DFT results

[HSE06] ZrAgGa₅ (space group P4/mmm, no. 123) (remark: doubtful: it includes the strain energy of another functional's geometry): enthalpy of formation = -0.2 eV per atom
[PET-OMat-S (machine-learned potential)] CsZnSb (space group R3m, no. 160): atomic volume = 39 Å^3/atom
[PBEsol] SnGe₄S₂Te₃ (space group Cm, no. 8): a-axis lattice constant = 7.267 Å, unit-cell parameter b = 4.073 Å, lattice constant c = 16.61 Å, crystallographic density D_x = 5.837 g/cc, average nearest-neighbour interatomic distance = 2.681 Å, ∠(a, c) of the conventional cell = 97.84 deg
[HSE06] Mg₆Ti₂NbPb₃ (space group C2/m, no. 12): atomic volume = 20 Å^3/atom